[GGA-PBE] ZrTi3Si4 (Pm), +1% biaxial strain in the (001) plane, other dimensions held: density of states within about 0.2 eV of the Fermi level = 0.321 states/eV per atom